Computed values

Formula & Case & Theory & Remark & Result \\
\hline
α-quartz SiO2(0001) slab at a geminal hydroxyl coverage of 9.7 OH/nm² & etch step (*O)SiF3 + MeOH(g) → *OH + SiF3(OCH3)(g) (MeOH breaking the last Si-O back bond; once the site has reacted with 1 HF), 1.44 nm² cell & r²SCAN+rVV10 & - & highest occupied level of the slab (before the step, relative to vacuum) -8.18 eV; lowest unoccupied level of the slab (before the step, relative to vacuum) -1.93 eV; change in the cell's outward dipole (at the transition state, from the surface before the step) 0.02 e Å \\
F-terminated Si(100)-(2×1) (one F per dimer atom) & etch step (*Ge)(*Si)SiF2 + F2(g) → (*Ge)SiF3 + *SiF (F2 breaking the Si-Si back bond; once the site has reacted with 1 F2; Ge in place of one of the site's Si neighbours), 1.18 nm² cell & r²SCAN+rVV10 & its k-points omit Γ, so the gap may be too wide & highest occupied level of the slab (before the step, relative to vacuum) -6.73 eV; lowest unoccupied level of the slab (before the step, relative to vacuum) -5.28 eV; highest occupied level of the slab (after the step, with any gaseous product gone, relative to vacuum) -6.85 eV; lowest unoccupied level of the slab (after the step, with any gaseous product gone, relative to vacuum) -5.22 eV \\
mixed H/I-terminated Ge(111), made from the one-H-per-top-Ge-atom surface by replacing 4.8 H per nm² with I & 1.25 nm² cell & HSE06//r²SCAN+rVV10 & r2SCAN+rVV10 missed its lab check on level shifts & highest occupied level of the slab (relative to vacuum) -5.39 eV; lowest unoccupied level of the slab (relative to vacuum) -4.33 eV \\
amorphous HfO2 with an initial OH density of 6.7 × 10¹⁴ cm⁻², after adsorbing 3.3 × 10¹⁴ HCl cm⁻² & 1.20 nm² cell & HSE06//r²SCAN+rVV10 & a rebuilt layer, which a real surface needn't reach; one patch of a glass that a learned potential made & highest occupied level of the slab (relative to vacuum) -7.40 eV; lowest unoccupied level of the slab (relative to vacuum) -1.88 eV \\
hydroxylated monoclinic ZrO2 (-111) surface with 4.5 bridging OH/nm², after uptake of 1.5 HF/nm² & 1.33 nm² cell & r²SCAN+rVV10 & a rebuilt layer, which a real surface needn't reach & highest occupied level of the slab (relative to vacuum) -6.59 eV; lowest unoccupied level of the slab (relative to vacuum) -2.21 eV \\
(0001)-oriented β-Si3N4 covered by NH2 and NH species at respective areal densities of 6.0 and 6.0 per nm² & etch step (*N)2SiF2 + COF2(g) → (*N)SiF3 + *N(COF) (COF2 breaking the Si-N back bond; once the site has reacted with 1 HF; the site also has a dative bond to *NH2), 1.50 nm² cell & r²SCAN+rVV10 & - & highest occupied level of the slab (before the step, relative to vacuum) -4.59 eV; lowest unoccupied level of the slab (before the step, relative to vacuum) -0.72 eV; change in the cell's outward dipole (at the transition state, from the surface before the step) -0.60 e Å \\
amorphous Al2O3 film surface with an areal OH density of 7.2/nm² & inhibitor layer of 1-octanethiol (bound by OctSH + OH* → C8H17S* + H2O), 1.11 nm² cell, 0.9 molecules per nm² & r²SCAN+rVV10 & one patch of a glass that a learned potential made; the slab has a lower form & highest occupied level of the slab (relative to vacuum) -5.36 eV; lowest unoccupied level of the slab (relative to vacuum) -2.29 eV \\
4H-SiC(0001):H (1 H per top Si) & etch step (*C)2SiH2 + H(g) → (*C)SiH2• + *CH (H• breaking the Si-C back bond, from the C side; once the site has reacted with 1 H2), 0.98 nm² cell & r²SCAN+rVV10 & on the hexagonally stacked one of this polytype's two terraces & highest occupied level of the slab (before the step, relative to vacuum) -6.07 eV; lowest unoccupied level of the slab (before the step, relative to vacuum) -3.28 eV \\